Calculations on the dissociation step c-CH(O)CHCHCHCH(ad) → c-C5H5(ad) + O(ad) on rhodium (211) with RPBE//rev-vdW-DF2 yield an activation barrier relative to the adsorbed reactant of 0.79 eV.